DFT results

1. rhombohedral Cs$_2$CdS$_2$O$_6$ [R$\bar{3}$m, no. 166], pressurized to 6 GPa: DFT-LDA volume per atom 15.0 Å³ per atom